AgBaZn(11-24) in P6_3/mmc was studied in r2SCAN, where its surface energy equals 0.57 J/m².